[r2SCAN] Hf₄ZnGa₁₁(1 0 1) in P4mm: surface energy = 1.41 J/m2
[r2SCAN] Zr₄CuGe(3 1 2) in I422: surface energy = 1.84 J/m2
[r2SCAN+rVV10] 1T-vanadium disulfide(0001) in P-3m1: surface energy = 0.20 J/m2
[r2SCAN] La₁₇YSc₆O₃₆(0 1 -1) in P1 (remark: may be polar): surface energy = 1.14 J/m2
[PBEsol] Sc₂NH(10-11) in P3m1: surface energy = 1.18 J/m2
[PBEsol] YScO₂(10-11) in R-3m: surface energy = 1.30 J/m2
[r2SCAN+rVV10] RuAuSb₆(0 0 1) in C2/m: surface energy = 0.83 J/m2
[r2SCAN+rVV10] Li₂PtSb(1 1 1) in F-43m: surface energy = 0.76 J/m2